Calculated properties

formula & symmetry & theory & net magnetic moment [μB per atom] \\
\hline
MnO & R-3m & HSE & 0.00 \\
Mn$_{5}$O$_{8}$ & No. 148 & HSE & 0.23 \\